Calculated properties

BaS2 in C2/c, (010) surface, 7.0 Å film
functional: HSE06@PBE
ionisation energy: 4.0 eV

In2Ga2N3As in R3m, (11-20) facet, 3.5 Å thick film
functional: HSE
remark: doubtful: this k-mesh is coarse for a metal
ionisation energy: 6.1 eV

TlSbTeO6 in P312, (11-20) surface, 5.3 Å film
functional: GGA-PBEsol
ionisation energy: 6.6 eV

digallium trisulfide, cobalt dopant on a gallium site (6-fold site) in a sheet, 1 out of 16
functional: r²SCAN
remark: doubtful
ionisation energy: 6.8 eV

ZnWN2 in P63/mmc, (11-20) facet, 7.2 Å thick film
functional: mBEEF
ionisation energy: 4.0 eV

MgCd3STe3 in R3m, (11-20) surface, 4.5 Å film
functional: r²SCAN
ionisation energy: 5.9 eV

Cs5F4Cl in C2/m, (110) facet, 8.1 Å thick film
functional: EV93
ionisation energy: 4.8 eV

AcHO2 in P21/m, (100) facet, 4.3 Å thick film
functional: r²SCAN
ionisation energy: 4.7 eV

MgZn2O3 in P-3m1, (11-20) facet, 4.5 Å thick film
functional: HSE
ionisation energy: 5.3 eV

PH4I in P4/nmm, sheet, 2 layers
functional: r2SCAN+D3(BJ)
ionisation energy: 6.9 eV

WMoSe2Te2 in Cm, sheet, 3 layers
functional: r2SCAN+D3(BJ)
remark: doubtful
ionisation energy: 4.9 eV

In3GaPAs3 in P3m1, (11-20) facet, 8.4 Å thick film
functional: GGA-PBEsol
ionisation energy: 5.2 eV